| Crystal | Symmetry | Case | Method | Remark | Result |
|---|---|---|---|---|---|
| VRuFeIn | F$\bar{4}$3m | - | LDA | - | density of states within about 0.2 eV of the Fermi level 0.299 states/eV per atom; mean Fermi velocity 2.398 10⁵ m/s |
| Au$_{7}$Ge | Fm$\bar{3}$m | - | PET-OMAD-S (machine-learned potential) | - | formation energy 0.04 eV/atom |
| ZrNiGe$_{4}$ | P4/mmm | (001) in-plane biaxial strain of -1% | rMS-RPBEl | - | density of states within about 0.2 eV of the Fermi level 0.420 states/eV per atom |
| BiInK2I6 | R3, rhombohedral | - | PET-MAD-S 1.6 (machine-learned potential) | - | bulk modulus 13 GPa |
| TiGe | Cmmm | - | r²SCAN | - | density of states within about 0.2 eV of the Fermi level 0.459 states/eV per atom; mean Fermi velocity 4.101 10⁵ m/s |
| LiLuPtGe | F$\bar{4}$3m | in the LiLuNiGe lattice | optB86b-vdW | - | bulk modulus 180 GPa |
| BaBi2ZrO6 | R3 | - | PBEsol | doubtful | hole mass (harmonic mean over directions) 1.801 m_e |
| Sc$_{2}$SbTe | Pmmn | in the Sc$_{2}$SbSe lattice | optB88-vdW | - | density of states within about 0.2 eV of the Fermi level 0.470 states/eV per atom |
| Eu2Pd2Ag | C2/c | - | HSE06 | - | magnetic moment 2.85 μB/atom |
| monoclinic benzene (C$_{6}$H$_{6}$) | - | (001) in-plane biaxial strain of +1.5% | PBEsol+D3(BJ) | - | electron effective mass 1.53 m_e |
| IrGe | Pnma | 3 GPa | r²SCAN | - | density of states within about 0.2 eV of the Fermi level 0.504 states/eV per atom |
| double perovskite UMgBa2O6 | - | +3% (111) biaxial strain, out-of-plane dimension fixed | r²SCAN | - | lowest optical phonon at the zone centre (negative if imaginary) -47.63 cm⁻¹; mean electronic relative permittivity 3.999; long-wavelength refractive index (mean over directions) 2.000; birefringence (extraordinary less ordinary index) -0.007 |